LiBeSi3N5 (P21)
functional: r²SCAN
crystal density: 3.14 g/cm3
decomposition energy (negative if stable): 37 meV per atom
E_coh per atom: 5.65 eV per atom

LaTaO2F4 (P21/m)
functional: r2SCAN+rVV10
crystal density: 6.44 g/cm3
decomposition energy (negative if stable): 54 meV per atom
E_coh per atom: 6.59 eV per atom

indium hafnium nitride (In2Hf4N3) (R-3m, no. 166)
functional: r²SCAN
crystal density: 11.76 g/cm3
decomposition energy (negative if stable): 41 meV per atom
E_coh per atom: 6.29 eV per atom
total density of states (TDOS) at EF: 0.21 per eV per atom

ordered Ta0.8Nb0.2C (P63/mmc, no. 194)
functional: r²SCAN
crystal density: 13.08 g/cm3
decomposition energy (negative if stable): 7 meV per atom
E_coh per atom: 8.31 eV per atom
total density of states (TDOS) at EF: 0.35 per eV per atom